{"compound": "free-standing HfO2 slab (parent phase: monoclinic P21/c, orientation: (-101), cation layers: 8)", "system": "1 NH3(ads) per side per cell, cell area 35 Å²", "method": "LDA on r²SCAN+rVV10 geometries", "remark": "not checked against measurements; sensitive to the arrangement of H", "size of the vacuum-level shift from one face to the other [eV]": 0.63}
{"compound": "4H-SiC", "space_group": "P63mc", "system": "Cl on C's site next to a vacancy of C, on the quasi-cubic site of C and the quasi-cubic site of C, net spin 0 μB at charge +3 and 1 μB at charge +2, in a metastable form at charge +3", "method": "DFT (r2SCAN)", "remark": "such energies were too low in their lab check", "classical (Franck-Condon) emission energy for radiative electron capture at charge +3 [eV]": 1.46, "vertical electron photoionization energy of the defect in charge state +2 [eV]": 2.59, "vertical absorption energy for exciting a valence band electron to the defect at charge +3 [eV]": 1.14}
{"compound": "monoclinic (P21/c) ZrO2 with La on 12.5% of cation sites and F on 6.25% of anion sites", "system": "fully relaxed Zr28La4O60F4 supercell, one special quasi-random structure", "method": "r²SCAN+rVV10", "density ρ [g/cm^3]": 5.851, "effective polar phonon frequency [cm⁻¹]": 316}
{"compound": "Mn substitutional at the Mo site of freestanding single-layer 2H-MoTe2", "method": "hybrid DFT (HSE06)", "remark": "such sites, shapes and spins missed their lab check", "dNN(Mn–Te), q = -2 [Å]": 2.68, "Bader partial charge on the Mn atom, cell charge -2 [e]": 0.82}